Computed values

Crystal; Space group; Case; Theory; Remark; Result
monoclinic ZrO₂; P2₁/c; strontium-carbon pair (Sr(Zr)–C(O)), charge +1, spin 1/2, on the O site with 3 Zr at a mean 2.09 Å, about C1 symmetry, nucleus: C with 2 O at 1.35 to 1.44 Å, 3 Zr at 2.43 to 2.77 Å and 1 Sr at 2.54 Å, part of the defect and with the most spin; HSE06; this charge is never the stable one; "carbon-13 contact hyperfine coupling 102 MHz; ¹³C anisotropic hyperfine parameter b (A∥ = a + 2b) 58.6 MHz; spin-up minus spin-down electron count in the atom's Voronoi cell 0.560 electrons; local s-channel spin population (PAW-sphere projection) 0.024 electrons; p-projected spin magnetization within the atom's PAW sphere 0.291 electrons"
low quartz (SiO₂); -; hydrogen-tin pair (Hᵢ–Sn(Si)), most stable configuration of each charge state; HSE06; not checked against measurements; "defect relaxation volume in charge state +1 at E_F = E_VBM 9.7 Å³; relaxation volume in charge state +1 with the Fermi level at the conduction band minimum 26.5 Å³; biaxial strain coefficient of the formation energy ((001) plane, tensile strain positive) in charge state +1, Fermi energy at the valence-band maximum -39 meV/%; minimum ∂E_form/∂ε over orientations, uniaxial tension along [100] with lateral relaxation, charge state +1, Fermi level at E_v -46 meV/%; max. dE_f/dε over orientations (uniaxial stress ∥ [100], tensile ε > 0, q = +1, E_F = E_VBM) 15 meV/%"
wurtzite-type ZnO(0001) capacitor with Ti-terminated TiN(111) electrodes at zero bias; -; 8 cation planes thick, rock-salt TiN strained to fit the film, single domain, planes counted from the interface that the polarization points away from; r2SCAN+rVV10; "not checked against measurements; an interface reacted"; "average Bader charge of the cations in cation plane 7 1.14 e; average Bader charge of the cations in cation plane 8 0.26 e"
bare InAs(110); -; "band of the rock of CH3 bonded to Si (mixed with the antisymmetric Si-C stretch of CH3 bonded to Si; the 3rd highest in wavenumber of 3 such; 2 modes per cell) at the reacting site after the step SiMe3(NMe2) → SiMe3* + NMe2*, 1.6 nm² cell"; PBEsol; "not checked against measurements; the product may have lower forms"; integrated IR absorption intensity per cell, polarised along the surface normal 0.1 km/mol
A-La₂O₃; -; vacancy-hafnium pair (V(O)–Hf(La)), charge 0, spin 1/2, on the O site with 4 La at a mean 2.39 Å, about Cs symmetry, nucleus: La with 7 O at 2.36 to 2.70 Å, 3.76 Å from the atom with the most spin; HSE06; "hardly checked against measurements for such a metal; this charge is never the stable one; the orbital term is left out, and may be large; the isotropic part lacks core polarization"; "eigenvalue of the ¹³⁹La hyperfine interaction tensor with the smallest absolute value 11.9 MHz; intermediate-magnitude principal value of the HFC tensor A(¹³⁹La) 12.6 MHz; eigenvalue of the ¹³⁹La hyperfine interaction tensor with the largest absolute value 17.8 MHz"
β-Ga2O3; C2/m; Na on Ga's site, on the Ga site with 6 O neighbours at a mean 2.00 Å, net spin 2 μB at charge +2 and 1 μB at charge +1; HSE06; such barriers missed their lab check, and real ones can be far lower; ΔE_b for e⁻ capture (Marcus), initial charge state +2 1.54 eV
reaction RuOF₄(g) + Si₂Cl₆(g) → RuO(SiCl₃)F₃(g) + SiCl₃F(g); -; -; ωB97M-V//ωB97X-D3(BJ); "not checked against measurements; a species has a lower, rearranged form"; "enthalpy of reaction at 298 K -245.4 kJ/mol; reaction Gibbs energy Δ_rG at 100 °C and 1 bar -252.2 kJ/mol; reaction Gibbs energy Δ_rG at 200 °C and 1 bar -254.3 kJ/mol; reaction Gibbs energy Δ_rG at 300 °C and 1 bar -256.5 kJ/mol; reaction Gibbs energy Δ_rG at 400 °C and 1 bar -258.8 kJ/mol"
amorphous HfO2 with 6.7 OH per nm²; -; "O atom (in C9H21O3Ti; bonded to C and Ti; accepting an H bond from O; one of 2 alike) of the adsorbed product of the step O-H* + Ti(OiPr)4 → O-Ti(OiPr)3* + iPrOH, coverage 0.84 per nm²"; r2SCAN+rVV10; "one small patch, and a learned potential made the glass; the product may have lower forms"; "bond distance R(O–C) 1.41 angstrom; bond distance R(O–Ti) 1.89 angstrom; hydrogen-bond distance to the H of the donor O–H group 1.77 angstrom; vertical distance above the highest heavy atom of the adsorbate-free surface 0.5 angstrom"
In-Ga-Zn oxide (amorphous, 2:1:1 metal atomic ratio); -; "O atom (bonded to 3 In and 1 Ga; 2.90 Å from the defect) at an O vacancy with one H 3.4 Å away (charge -1; as H on metal; the missing O was bonded to 3 In and 1 Zn; the metals nearest to the vacant site are Ga at 1.6 Å, In at 1.7 Å, In at 2.4 Å, Zn at 3.0 Å and In at 3.6 Å)"; r2SCAN; "such values missed their lab check; a learned potential made the glass; metals trap two of the electrons, and in HSE06 such forms are almost never as stable as charge +1"; "¹⁷O C_Q 2.54 MHz; quadrupolar asymmetry parameter η_Q 0.49"
Nb on W's site in amorphous Ni55W45; -; mean over sites; RPBE on r2SCAN geometries; "the same calculation in r2SCAN missed its lab check; a learned potential made the glass; only 1 site gave a value; sites were chosen for an easy hop of the host's atom"; activation energy offset from tungsten self-diffusion by vacancy hopping (migration energy difference minus vacancy binding energy) -0.37 eV
isolated Co adatom on Ir(111) under 1.5% biaxial compressive strain; -; -; r2SCAN+rVV10; not checked against measurements; activation energy for adatom hopping along the easiest direction 0.186 eV
amorphous gallium zinc oxide with an atomic Ga:Zn ratio of 1:5; -; "O atom (neighbours Ga at 1.83 Å (which has 4 O), Zn at 1.92 Å (4 O), Zn at 2.03 Å (4 O), Zn at 2.14 Å (3 O); 2.46 Å from the defect) at an O vacancy (charge 0; the missing O was bonded to 1 Ga and 2 Zn; nearest metals Zn at 1.6 Å, Zn at 1.6 Å, Ga at 2.4 Å, Zn at 2.7 Å and Zn at 2.8 Å), broadening width 1 eV, energies corrected to reproduce the experimental peak in ZnO"; r2SCAN with half a core hole; "such values missed their lab check; a learned potential made the glass"; "photon energy at which the O K-edge absorption cross section first reaches 0.25 Mb 532.36 eV; normalized first moment of the O K-edge XAS spectrum over 528–548 eV 538.97 eV; E_peak of the O K-edge absorption (single peak) 536.6 eV"
amorphous In-Zn oxide (In:Zn = 1:3); -; "O atom (bonded to 4 Zn; 3.70 Å from the defect) at interstitial H (charge +1; as a hydroxyl; nearest metals Zn at 2.2 Å, Zn at 2.3 Å, Zn at 2.5 Å, Zn at 2.7 Å and Zn at 2.7 Å)"; r2SCAN; "such values missed their lab check; a learned potential made the glass"; "¹⁷O C_Q -2.12 MHz; quadrupolar asymmetry parameter η_Q 0.15"
amorphous InGaZnO₄ with a low mass density of 4.75 g cm⁻³; -; "In atom (with a share of the trapped electrons; neighbours O at 2.07, 2.30 and 2.31 Å; nearest metal In at 2.80 Å; 1.41 Å from the defect) at an O vacancy with one H 3.0 Å away (charge -1; as H on metal; the missing O was bonded to 2 In and 1 Zn; the metals nearest to the vacant site are In at 1.4 Å, In at 2.4 Å, Zn at 2.6 Å, Ga at 3.1 Å and In at 3.7 Å)"; LAK ΔSCF on r2SCAN geometries; "not checked against measurements; a learned potential made the glass; metals trap two of the electrons, and in HSE06 such forms are almost never as stable as charge +1; without the cell's charged background, about 0.2 eV higher per unit of positive charge"; ΔBE(In 3d) relative to the In mean in the defect-free film -0.40 eV
the reaction Rh(CH2CHCHCH2)(Cp)* → Rh(CH2CHCHCH)(Cp)* + H* on Rh(111); -; -; RPBE//rev-vdW-DF2; "an adsorbate's ring lies on the surface, and has nearly left its metal; DFT didn't follow the whole path"; forward barrier E_a,fwd, referenced to the adsorbed reactant 0.95 eV
zinc-blende SiC; -; cobalt atom occupying a silicon lattice site, charge state q = 0, spin S = 1/2, defect density 1×10²⁰ cm⁻³; PBEsol (partly with r2SCAN force constants) + T-matrix and Boltzmann transport; "the same calculation in r2SCAN missed its lab check; leaves out scattering by the defect's spin or reorientation; rough, as its spin state depends on the k-points; rough, as an atom is too loosely held to be harmonic"; "lattice thermal conductivity κ_L at 300 K for a boundary mean free path of 20 nm 27.2 W m-1 K-1; lattice thermal conductivity κ_L at 300 K for a boundary mean free path of 100 nm 53.5 W m-1 K-1; lattice thermal conductivity κ_L at 300 K for a boundary mean free path of 1000 nm 73.4 W m-1 K-1"